At the PBEsol+DMFT at 600 K with U = 10 eV level, pyrophanite (MnTiO3) in R-3 (u: 10.0, double counting: following, bands: pbesol, kelvin: 600) shows a DMFT magnetic-ion character of the band-edge states (lesser of the two edge values, 0 if there is no gap or a broad band defines it) of 0.00 %.